Computed values

At the CCSD(T)//ωB97X-D3(BJ) level, the gas-phase electron-impact dissociative ionization WO$_2$S + e⁻ → S⁺ + WO$_2$ + 2e⁻ (remark: not checked against measurements) shows a thermochemical threshold energy at 0 K of 14.64 eV.